Computed values

Calculations on Cu on Ge's site in rutile GeO2 (space group P42/mnm) (charge +1, spin 2, about C2v symmetry, nucleus: O with 3 Ge at 1.87 to 1.90 Å, 4.34 Å from the atom with the most spin, mean of 2 alike) with HSE06 yield an isotropic ¹⁷O hyperfine constant A_iso of -1.63 MHz, a ¹⁷O anisotropic HFCC A_aniso (A∥ = A_iso + 2A_aniso) of -0.84 MHz, a quadrupolar coupling constant χ of oxygen-17 of 8.15 MHz, a η of 0.12, a local spin population from Voronoi analysis of 0.017 electrons and an integrated s spin density inside the atomic PAW sphere of 0.001 electrons.
Calculations on Br-adsorbed Ag(111) (θ = 13.9 Br/nm², initially adsorbate-free surface) (lateral cell area of 0.86 nm²) with r²SCAN+rVV10 (remark: a rebuilt layer, which a real surface needn't reach) yield a mean Bader charge before the modification, lifted surface Ag bonded to 4 Br of the added atoms of -0.02 e, an average Bader atomic charge after the modification, for lifted surface Ag bonded to 4 of the added Br of 0.47 e, a mean Ag–Ag back-bond length before modification (intact bonds, lifted surface Ag bonded to 4 added Br) of 2.881 Å and a mean Ag–Ag back-bond length after modification (intact bonds, lifted surface Ag bound to 4 added Br) of 3.040 Å.
Calculations on an ordered monolayer of the phosphonic acid C4H11O3P (R-PO(OH)2 → RPO3H* + H*, R = butyl, H* on a surface anion) on clean (1-102) facet of α-phase Al2O3 with BEEF-vdW on rev-vdW-DF2 geometries (remark: this kind of calculation missed its lab check; at one density or more, protons moved, so the layer isn't quite the equation's product) yield a packing density with the lower energy per molecule (2.74 vs. 4.11) of 2.74 molecules/nm².
With r²SCAN on r²SCAN+rVV10 geometries, we obtain for a Si atom (in Cl3Si; bonded to 3 Cl, and to As of the surface) of reacted SiCl4 (split into Cl3Si (on As) and Cl (on Ga)) on clean (110) surface of In0.5Ga0.5As (at a coverage of 0.69/nm²) (remark: the alloy is an ordered stand-in; other products may be lower) a ground-state QTAIM charge of Si of 2.37 e, an atoms-in-molecules (AIM) charge on Si with the core vacancy present and its charge counted of 1.55 e and a screening electrons gained by the adsorbate with the core hole (Bader count, which overstates charge transfer) of 0.85.
With RPBE on r²SCAN geometries, we obtain for substitutional Ta on the W site in amorphous W50Si20N30 (avg. over sites) (remark: not checked against measurements; a learned potential made the glass) a substitutional energy with respect to bulk tantalum and bulk tungsten of -1.08 eV.
With rev-vdW-DF2//r²SCAN+rVV10, we obtain for the reaction Sr(dmae)* + F* → Sr vacancy + SrF(dmae)(g) (dmae = 2-dimethylaminoethoxide) at a top Sr atom (originally bonded to 7 F) on SrF2 (111) (lateral cell area of 1.29 nm²) (remark: not checked against measurements) an E_des of the etch product of 6.12 eV.
With r²SCAN-D4/SMD//B3LYP-D4, we obtain for the aqueous-phase reaction of HF2⁻ with Si(SiH3)F2-SiH3 (Si cluster model) that breaks the Si-Si bond (with 1 more explicit water and 1 M etchant, adduct-forming associative path) (remark: this method missed its lab check; no saddle was found, so a constrained structure stands in for it; in ωB97M-V/SMD it lies below a neighboring minimum, so is no barrier from that side; with so few waters the separated reactants lie too high, so the etchant seems too reactive) a free energy of TS1 (Si–F formation with H transfer) relative to the isolated reactants at 25 °C of 25.7 kJ/mol.
With optB88-vdW//rev-vdW-DF2, we obtain for SiH2Cl on EtCp-precovered (1.9 nm⁻²) Ni/Si-terminated NiSi(111) (simulation cell of 1.54 nm² in the surface plane) (remark: the same calculation in rev-vdW-DF2 missed its lab check on clean surfaces; the clean surface's cell may differ in width) an adsorption energy difference from the bare surface (positive if weaker) of -0.09 eV.
Calculations on a ferroelectric Pca2_1 Hf0.5Zr0.5O2(001) film sandwiched between Ti-terminated TiN(111) electrodes under short-circuit conditions (8 cation planes across the film, ordered alloy, misfit taken up by straining the rock-salt TiN, abrupt single-domain approximation, P measured from cubic fluorite, 1/2 F inserted per terminal cation at the top interface, downward polarization) with TASK on r²SCAN+rVV10 geometries (remark: the same calculation in HSE06 missed its lab check) yield an electron SBH at the interface on the tail side of the polarization vector of 0.82 eV and an electron SBH at the interface on the head side of the polarization vector of 0.47 eV.
Calculations on an unsupported (001) nanosheet comprising 6 cationic layers of m-ZrO2 (P21/c) (2×1 cell, bare, Nb–N codoped (1 Nb for Zr, 1 N for O) per 54 Å² cell, dopants in the middle layers) with PBEsol on r²SCAN+rVV10 geometries (remark: not checked against measurements) yield an E_sol(Nb), monoclinic NbON consumed, monoclinic ZrO2 released of 0.558 eV per Nb and an unsigned change in vacuum-level step relative to the undoped film of 0.16 eV.
With r²SCAN+rVV10, we obtain for the reaction Ga-O + HBr → Ga-Br + H-O of one molecule with one Ga-O bond in InGaZnO4 (amorphous) (for one 1.87 Å Ga–O bond chosen for a low-energy transition state, attacked Ga bonded to 5 O, leaving O bonded to 2 Ga and 1 Zn at 115° and 123° to that bond) (remark: this method missed its lab check on reaction energies; a learned potential made the glass; other bonds change too; the search is unsure in glasses with a metal; the molecule falls apart with no barrier; the attacked bond doesn't fully break; includes a lasting rearrangement of the glass) a reaction energy ΔE referenced to the isolated molecule and the bare glass, negative if favorable of -0.39 eV.
Calculations on the N_{O}–Ag_{Zn} center in wurtzite ZnO (space group P6_3mc, #186) (charge 0, spin 1, about C1 symmetry, nucleus: Zn with 3 O at 1.95 to 1.98 Å and 1 N at 1.97 Å, 1.97 Å from the atom with the most spin) with HSE06 (remark: the ground state is unsure) yield a quadrupole coupling constant of ⁶⁷Zn of 5.61 MHz, a η of 0.46, a local spin population from Voronoi analysis of 0.023 electrons, an integrated s spin density inside the atomic PAW sphere of -0.006 electrons, a PAW-sphere p spin population of the atom of -0.002 electrons and an atomic d spin population ρd (PAW sphere) of 0.029 electrons.